Calculated properties

Within r²SCAN on HSE06 geometries, the H–N complex (H_i–N_i) in 4H-carborundum (4H polytype, charge +1, spin 1/2, about Cs symmetry, nucleus: Si with 4 C at 1.84 to 1.88 Å, 2.65 Å from the atom with the most spin, mean of 2 alike) (remark: the isotropic part lacks core polarization) is found to have an isotropic ²⁹Si hyperfine coupling a of -48.0 MHz and an axial ²⁹Si hyperfine coupling b (A∥ = a + 2b) of -12.2 MHz.